{"formula": "AcGeRuO6", "sg": "P-31c", "xc": "r2SCAN", "formation energy from the elements [eV/atom]": -2.2}
{"formula": "Ba2CuGe4Zn3", "sg": "P-4m2", "xc": "r2SCAN", "formation energy from the elements [eV/atom]": -0.4}
{"formula": "FeRhSi2Y", "sg": "I-4m2", "xc": "r2SCAN", "formation energy from the elements [eV/atom]": -0.9}
{"formula": "NaSeBr4", "sg": "P-1", "xc": "r2SCAN+rVV10", "formation energy from the elements [eV/atom]": -0.6}
{"formula": "CaScIn6", "sg": "P4/mmm", "xc": "r2SCAN", "formation energy from the elements [eV/atom]": -0.4}
{"formula": "Al3Ca2Ir", "sg": "R-3m", "xc": "r2SCAN", "formation energy from the elements [eV/atom]": -0.6}
{"formula": "MgScZrS4", "sg": "Imma", "xc": "r2SCAN", "formation energy from the elements [eV/atom]": -1.9}
{"formula": "GeK2Te3", "sg": "P-1", "xc": "r2SCAN+rVV10", "formation energy from the elements [eV/atom]": -0.7}
{"formula": "MgPSr3", "sg": "Pm-3m", "xc": "r2SCAN+rVV10", "formation energy from the elements [eV/atom]": -0.6}
{"formula": "F12OsTl6", "sg": "P-1", "xc": "r2SCAN", "formation energy from the elements [eV/atom]": -1.9}
{"formula": "CdCl6InNp", "sg": "P-31c", "xc": "r2SCAN+U", "formation energy from the elements [eV/atom]": -1.7}
{"formula": "Cs3SbCl2F6", "sg": "C2/m", "xc": "r2SCAN", "formation energy from the elements [eV/atom]": -2.6}
{"formula": "AgTiF6", "sg": "P-1", "xc": "r2SCAN", "formation energy from the elements [eV/atom]": -2.8}
{"formula": "FeO6Sr3Y", "sg": "R-3c", "xc": "r2SCAN+U", "formation energy from the elements [eV/atom]": -3.0}
{"formula": "O4RbRu", "sg": "I4_1/a", "xc": "r2SCAN", "formation energy from the elements [eV/atom]": -1.2}
{"formula": "La4PTe3", "sg": "Cmmm", "xc": "r2SCAN+rVV10", "formation energy from the elements [eV/atom]": -1.9}